r2SCAN meta-GGA run on wurtzite AlN with Zn on 4.17% of the cation sites and Ti on 4.17% of the cation sites, stress-free, one quasi-random Al44Zn2Ti2N48 cell, single domain (remark: not checked against measurements) finished: piezoelectric constant e33 = 1.49 C/m², piezoelectric constant e31 = -0.55 C/m², piezoelectric constant e15 = -0.27 C/m², piezoelectric constant e31,f of a clamped film = -1.01 C/m²
DFT-LDA run on oxygen-doped wurtzite Al0.75Sc0.25N (6.25% of the anion sites) with 2.08% compensating cation vacancies, (0001) layer biaxially strained by +1%, one quasi-random Al35Sc12N45O3 structure, one polar domain (remark: not checked against measurements) finished: piezoelectric constant e33 = 2.55 C/m², piezoelectric constant e31 = -0.68 C/m², piezoelectric constant e15 = -0.23 C/m², piezoelectric constant e31,f of a clamped film = -2.21 C/m²
DFT-LDA run on La,Ta-codoped polar orthorhombic ZrO2 (Pca2₁) with 6.25% La and 6.25% Ta on the cation sites, biaxially strained (+2%) (001) film, one Zr28La2Ta2O64 special quasi-random supercell, monodomain state, direction 1 the long axis and direction 3 the polar axis, with P measured from fluorite (remark: not checked against measurements) finished: piezoelectric constant e33 = -2.50 C/m², piezoelectric constant e31 = -2.55 C/m², piezoelectric constant e32 = -1.99 C/m², piezoelectric constant e15 = -0.46 C/m², piezoelectric constant e24 = 0.64 C/m²
HSE06 hybrid DFT run on wurtzite GaN doped with Zn on 12.5% of cation sites and charge-compensated by vacancies on 4.17% of the N sites, fully relaxed, single Ga42Zn6N46 SQS, single domain (remark: not checked against measurements) finished: piezoelectric constant e33 = 0.77 C/m², piezoelectric constant e31 = -0.42 C/m², piezoelectric constant e15 = -0.29 C/m², piezoelectric constant e31,f of a clamped film = -0.62 C/m²
r2SCAN meta-GGA run on wurtzite AlN with In on 8.33% of the cation sites, (0001) film at +2% biaxial strain, one quasi-random Al44In4N48 cell, single domain (remark: not checked against measurements) finished: piezoelectric constant e33 = 1.77 C/m², piezoelectric constant e31 = -0.46 C/m², piezoelectric constant e15 = -0.19 C/m², piezoelectric constant e31,f of a clamped film = -1.02 C/m²
r2SCAN meta-GGA run on wurtzite AlN alloyed with Sc at 8.33% of the cation sites, (0001) layer biaxially strained by +3%, one quasi-random Al44Sc4N48 structure, one polar domain (remark: not checked against measurements) finished: piezoelectric constant e33 = 2.42 C/m², piezoelectric constant e31 = -0.46 C/m², piezoelectric constant e15 = -0.09 C/m², piezoelectric constant e31,f of a clamped film = -1.55 C/m²
r2SCAN meta-GGA run on wurtzite Al0.75Sc0.25N alloyed with Y at 8.33% of the cation sites, (0001) layer biaxially strained by 0%, one quasi-random Al32Sc12Y4N48 structure, one polar domain (remark: not checked against measurements) finished: piezoelectric constant e33 = 2.31 C/m², piezoelectric constant e31 = -0.71 C/m², piezoelectric constant e15 = -0.29 C/m², piezoelectric constant e31,f of a clamped film = -2.00 C/m²
DFT-LDA run on wurtzite GaN with Ca on 16.7% of the cation sites and Si on 16.7% of the cation sites, stress-free, one quasi-random Ga32Ca8Si8N48 cell, single domain (remark: not checked against measurements; functionals disagree widely) finished: piezoelectric constant e33 = 0.90 C/m²
DFT (PBEsol) run on wurtzite AlN with Ca on 8.33% of the cation sites and Ti on 8.33% of the cation sites, (0001) film at +1% biaxial strain, one quasi-random Al40Ca4Ti4N48 cell, single domain (remark: not checked against measurements) finished: piezoelectric constant e33 = 2.04 C/m², piezoelectric constant e31 = -0.54 C/m², piezoelectric constant e15 = -0.27 C/m², piezoelectric constant e31,f of a clamped film = -1.49 C/m²
r2SCAN meta-GGA run on Be and Ge co-doped wurtzite AlN (12.5% and 12.5% of cation sites, respectively), fully relaxed, single Al36Be6Ge6N48 SQS, single domain (remark: not checked against measurements) finished: piezoelectric constant e33 = 1.21 C/m², piezoelectric constant e31 = -0.47 C/m², piezoelectric constant e15 = -0.25 C/m², piezoelectric constant e31,f of a clamped film = -0.79 C/m²
DFT (PBEsol) run on Zn and Zr co-doped wurtzite GaN (16.7% and 16.7% of cation sites, respectively), fully relaxed, single Ga32Zn8Zr8N48 SQS, single domain (remark: not checked against measurements) finished: piezoelectric constant e33 = 1.82 C/m², piezoelectric constant e31 = -0.53 C/m², piezoelectric constant e15 = -0.28 C/m², piezoelectric constant e31,f of a clamped film = -1.33 C/m²
DFT (PBEsol) run on Ca and Ti co-doped wurtzite AlN (16.7% and 16.7% of cation sites, respectively), (0001) layer biaxially strained by 0%, one quasi-random Al32Ca8Ti8N48 structure, one polar domain (remark: not checked against measurements) finished: piezoelectric constant e33 = 1.62 C/m², piezoelectric constant e31 = -0.61 C/m², piezoelectric constant e15 = -0.31 C/m², piezoelectric constant e31,f of a clamped film = -1.43 C/m²
DFT-LDA run on wurtzite AlN with Sr on 4.17% of the cation sites and Hf on 4.17% of the cation sites, stress-free, one quasi-random Al44Sr2Hf2N48 cell, single domain (remark: not checked against measurements) finished: piezoelectric constant e33 = 1.84 C/m², piezoelectric constant e31 = -0.64 C/m², piezoelectric constant e15 = -0.40 C/m², piezoelectric constant e31,f of a clamped film = -1.33 C/m²
DFT (PBEsol) run on wurtzite Ga0.75Sc0.25N alloyed with In at 2.08% of the cation sites, fully relaxed, single Ga35Sc12InN48 SQS, single domain (remark: not checked against measurements) finished: piezoelectric constant e33 = 1.47 C/m², piezoelectric constant e31 = -0.51 C/m², piezoelectric constant e15 = -0.27 C/m², piezoelectric constant e31,f of a clamped film = -1.17 C/m²
r2SCAN meta-GGA run on Zn and Hf co-doped wurtzite GaN (25% and 25% of cation sites, respectively), fully relaxed, single Ga24Zn12Hf12N48 SQS, single domain (remark: not checked against measurements) finished: piezoelectric constant e33 = 2.29 C/m², piezoelectric constant e31 = -0.45 C/m², piezoelectric constant e15 = -0.24 C/m², piezoelectric constant e31,f of a clamped film = -1.75 C/m²
r²SCAN+rVV10 run on ferroelectric Pca21-phase Hf0.75Zr0.25O2 with uncompensated V_O (1.56% of O sites), zero external stress, one Hf24Zr8O63 SQS supercell, one domain, index 1 for the long axis and 3 for the polar axis, pointing along P relative to fluorite (remark: not checked against measurements) finished: piezoelectric constant e33 = -1.62 C/m², piezoelectric constant e31 = -1.52 C/m², piezoelectric constant e32 = -1.54 C/m², piezoelectric constant e15 = -0.22 C/m², piezoelectric constant e24 = 0.66 C/m²
DFT (PBEsol) run on wurtzite GaN with Y on 8.33% of the cation sites, stress-free, one quasi-random Ga44Y4N48 cell, single domain (remark: not checked against measurements) finished: piezoelectric constant e33 = 1.10 C/m², piezoelectric constant e31 = -0.50 C/m², piezoelectric constant e15 = -0.30 C/m², piezoelectric constant e31,f of a clamped film = -0.87 C/m²
DFT-LDA run on Sn-doped polar orthorhombic HfO2 (Pca2₁) with Sn on 6.25% of cation sites, biaxially strained (-2%) (111) film, one Hf30Sn2O64 special quasi-random supercell, monodomain state, direction 1 the long axis and direction 3 the polar axis, with P measured from fluorite (remark: not checked against measurements) finished: piezoelectric constant e33 = -1.93 C/m², piezoelectric constant e31 = -1.13 C/m², piezoelectric constant e32 = -1.46 C/m², piezoelectric constant e15 = -0.10 C/m², piezoelectric constant e24 = 0.69 C/m²
DFT (PBEsol) run on HfO2:Ca (Pca2₁, 3.12% cation-site substitution, 1.56% of O sites vacant for charge balance), biaxially strained (+1%) (001) film, one Hf31CaO63 special quasi-random supercell, monodomain state, direction 1 the long axis and direction 3 the polar axis, with P measured from fluorite (remark: not checked against measurements) finished: piezoelectric constant e33 = -1.52 C/m², piezoelectric constant e31 = -1.87 C/m², piezoelectric constant e32 = -1.49 C/m², piezoelectric constant e15 = -0.35 C/m², piezoelectric constant e24 = 0.54 C/m²
DFT (PBEsol) run on wurtzite GaN alloyed with B at 4.17% of the cation sites, (0001) layer biaxially strained by 0%, one quasi-random Ga46B2N48 structure, one polar domain (remark: not checked against measurements) finished: piezoelectric constant e33 = 0.71 C/m², piezoelectric constant e31 = -0.41 C/m², piezoelectric constant e15 = -0.27 C/m², piezoelectric constant e31,f of a clamped film = -0.59 C/m²
DFT-LDA run on Hf0.5Zr0.5O2:Ba (Pca2₁, 3.12% cation-site substitution, 1.56% of O sites vacant for charge balance), biaxially strained (+2%) (001) film, one Zr16Hf15BaO63 special quasi-random supercell, monodomain state, direction 1 the long axis and direction 3 the polar axis, with P measured from fluorite (remark: not checked against measurements) finished: piezoelectric constant e33 = -2.14 C/m², piezoelectric constant e31 = -2.23 C/m², piezoelectric constant e32 = -1.92 C/m², piezoelectric constant e15 = -0.45 C/m², piezoelectric constant e24 = 0.50 C/m²
r2SCAN meta-GGA run on Hf0.5Zr0.5O2:La (Pca2₁, 6.25% cation-site substitution, 1.56% of O sites vacant for charge balance), biaxially strained (+2%) (111) film, one Hf15Zr15La2O63 special quasi-random supercell, monodomain state, direction 1 the long axis and direction 3 the polar axis, with P measured from fluorite (remark: not checked against measurements) finished: piezoelectric constant e33 = -1.60 C/m², piezoelectric constant e31 = -3.47 C/m², piezoelectric constant e32 = -2.44 C/m², piezoelectric constant e15 = -0.55 C/m², piezoelectric constant e24 = 0.61 C/m²
HSE06 hybrid DFT run on wurtzite GaN with B on 20.8% of the cation sites, stress-free, one quasi-random Ga38B10N48 cell, single domain (remark: not checked against measurements; functionals disagree widely) finished: piezoelectric constant e33 = 0.21 C/m²
DFT (PBEsol) run on wurtzite Al0.75Sc0.25N with Mg on 2.08% of the cation sites and Si on 2.08% of the cation sites, stress-free, one quasi-random Al34Sc12SiMgN48 cell, single domain (remark: not checked against measurements) finished: piezoelectric constant e33 = 2.28 C/m², piezoelectric constant e31 = -0.72 C/m², piezoelectric constant e15 = -0.29 C/m², piezoelectric constant e31,f of a clamped film = -2.00 C/m²